Mn$_2$ZrSnO$_6$ (R3, No. 146)
functional: MACE-MPA-0 (machine-learned potential)
cell volume per atom: 12.8 Å3/atom

AlVAs$_2$I$_2$ (Cm, No. 8), -4.5% uniaxial strain parallel to [010]
functional: PBE+D3(BJ)
net magnetization: 0.14 Bohr magnetons per atom

SnGeO2 (Cm)
functional: rev-vdW-DF2
calculated VBM–CBM gap: 1.59 eV

rock-salt silicon carbide
functional: DFT-LDA
density: 4.145 g/cc
average nearest-neighbor distance ⟨d$_{NN}$⟩: 2.003 angstrom
length of lattice vector a: 4.005 angstrom
min. NN distance for Si: 2.003 angstrom
lab value: SiC (2H wurtzite, P63mc): density = 3.2 g/cm³ (single crystal, X-ray density, X-ray diffraction)

NbWMo$_5$ (Fmm2, No. 42), -1.6% uniaxial strain parallel to [001]
functional: DFT (PBEsol)
calculated VBM–CBM gap: 0.00 eV

Pb$_2$TiBiO$_6$ (Fm$\bar{3}$m, No. 225), at 4 GPa
functional: DFT (PBE)
N(E) within ~0.2 eV of E$_F$: 0.201 states/eV per atom

Ag$_3$In (P$\bar{3}$m1, No. 164), biaxially strained by -2.4% in the (0001) plane
functional: r2SCAN meta-GGA
E$_{strain}$: 10.79 meV per atom
average in-plane stress (tensile positive): -4.009 GPa

PtSi$_5$C$_5$Sn (P3m1, No. 156)
functional: SevenNet-l3i5 (machine-learned potential)
lowest zone-centre optic mode frequency (negative when imaginary): 53.75 cm^-1

Ca$_3$GeS (Pm$\bar{3}$m, No. 221)
functional: HSE06 hybrid DFT
calculated minimum vertical band gap: 0.539 eV

TiMoN$_2$ (P$\bar{6}$, No. 174)
functional: DFT (PBEsol)
formation energy per atom: -1.27 eV/atom

ScVZn$_2$ (P4/mmm, No. 123), +2.4% [100]/[001] shear strain
functional: DFT-LDA
net magnetization: 0.30 Bohr magnetons per atom

Pb$_3$STe$_2$ (I4/mmm, No. 139), biaxially strained by +1.6% in the (001) plane
functional: DFT (PBE)
electron effective mass m*: 0.18 m0

TiNbMo$_2$N$_4$ (Cm, No. 8), at 3 GPa
functional: DFT (PBEsol)
length of lattice vector a: 10.27 angstrom
b-axis lattice constant: 2.938 angstrom
c lattice constant: 5.354 angstrom
density: 8.201 g/cc
average nearest-neighbor distance ⟨d$_{NN}$⟩: 2.077 angstrom
d$_{min}$(N–first shell): 2.001 angstrom

BiSbSe$_3$, two-dimensional (2D) nanosheet, +2% uniaxial strain along the shortest lattice vector
functional: DFT (PBEsol)
electron affinity χ: 5.13 eV

MgRuSb$_2$ (R3m, No. 160)
functional: PET-OMat-S (machine-learned potential)
remark: doubtful: it relaxed to a cell whose proportions differ from the given one's by over 8%
formation energy per atom: 0.29 eV/atom

Si$_2$CGe (P$\bar{4}$m2, No. 115), biaxially strained by -2% in the (001) plane
functional: GFN1-xTB (tight binding)
calculated VBM–CBM gap: 0.00 eV

ordered W$_{0.25}$Mo$_{0.75}$N (P$\bar{3}$m1, No. 164), biaxially strained by -1% in the (0001) plane
functional: PET-OMAD-S (machine-learned potential)
E$_{strain}$: 3.733 meV per atom
average in-plane stress (tensile positive): -6.165 GPa

stannous oxide, two-dimensional (2D) nanosheet, +2.4% uniaxial strain along the shortest lattice vector
functional: HSEsol
calculated minimum vertical band gap: 4.030 eV

ordered In$_2$S$_{1.5}$Se$_{1.5}$ (P2/m, No. 10), +3% biaxial strain in (001), no Poisson relaxation
functional: r2SCAN+D4
calculated VBM–CBM gap: 0.51 eV

TiMo3N4 (P2/m), -0.8% biaxial strain in the (001) plane
functional: r2SCAN meta-GGA
length of lattice vector a: 4.894 angstrom
b-axis lattice constant: 2.834 angstrom
c lattice constant: 5.644 angstrom
density: 8.310 g/cc
average nearest-neighbor distance ⟨d$_{NN}$⟩: 2.144 angstrom
d$_{min}$(Mo–first shell): 2.147 angstrom

Zr$_5$C$_2$N$_3$ (C2/m, No. 12)
functional: revPBE
formation energy per atom: -1.53 eV/atom

GeSb2Te4, sheet
functional: DFT-LDA
mean 2D Young's modulus: 95.21 N/m

NaCd (Pmmn, No. 59), -1.2% uniaxial strain parallel to [100]
functional: WC
cell volume per atom: 23.7 Å3/atom

Sr$_2$ZrSnO$_6$ (Pmna, No. 53)
functional: vdW-DF2
formation energy per atom: -3.09 eV/atom